{"formula": "(011) triclinic CsS₄Sb₂ surface", "sg": "P1̄", "xc": "r2SCAN+rVV10", "surface energy [J/m²]": 0.23}